With DFT (PBEsol), we obtain for Bi$_2$Zn$_2$Ca in P$\bar{3}$m1 a density of states within about 0.2 eV of the Fermi level of 0.075 states/eV per atom.

Calculations on Ge$_8$H$_{26}$Al$_2$N$_4$ in P$\bar{1}$ with mBEEF yield a theoretical smallest direct gap of 3.990 eV.